DFT results

BLYP run on Ca2MnSe3 (Cmcm, no. 63), spins ferromagnetic finished: net magnetic moment μ = 0.83 μB per atom
r2SCAN meta-GGA run on BaCdAu2As2 (P-3m1, no. 164) finished: calculated energy band gap = 0.00 eV